Calculated properties

formula & symmetry & system & theory & remark & result \\
\hline
MgZn7Se8 & F-43m & Re on Mg's site, an ordered alloy & r²SCAN & - & Bader charge on Re for defect charge state q = +3 1.04 e; Bader charge on Re for defect charge state q = +2 0.94 e; Bader charge on Re for defect charge state q = +1 0.81 e \\
Mg3CdTe4 & P-43m & Re on Cd's site, an ordered alloy & r²SCAN+rVV10 & this charge state isn't settled & Bader charge on Re for defect charge state q = +3 0.54 e; Bader charge on Re for defect charge state q = +2 0.49 e; Bader charge on Re for defect charge state q = +1 0.55 e; Bader charge on Re for defect charge state q = 0 0.37 e; Bader charge on Re for defect charge state q = -1 0.18 e \\
monoclinic InAl7N8 & Cm & point defect Re_In, an ordered alloy & r²SCAN & - & Bader charge on Re for defect charge state q = +4 2.39 e; Bader charge on Re for defect charge state q = +3 2.18 e; Bader charge on Re for defect charge state q = +2 1.94 e; Bader charge on Re for defect charge state q = +1 1.62 e; Bader charge on Re for defect charge state q = 0 1.22 e \\